First-principles data

Within PET-MAD-S 1.6 (machine-learned potential), CuAg3V4O12 (Immm) is found to have a bulk modulus of 222 GPa. CuPtF6 (R-3) was studied in SevenNet-l3i5 (machine-learned potential), where its bulk modulus equals 30 GPa. Within DFT-PBEsol, Ba2UCoO6 (Fm-3m) is found to have a bulk modulus of 130 GPa. Within PET-OMAD-S (machine-learned potential), Nb6WPt (I4/mmm) is found to have a bulk modulus of 182 GPa. Within SevenNet-l3i5 (machine-learned potential), ZrTiB (Cm) is found to have a bulk modulus of 133 GPa. Co5Cu2 (Immm) was studied in EAM (force field), where its bulk modulus equals 163 GPa. ZrPtZn2 (F-43m) was studied in DFT-PBEsol, where its bulk modulus equals 153 GPa. Ag3AsO4 (R3c) was studied in DFT-PBEsol, where its bulk modulus equals 71 GPa.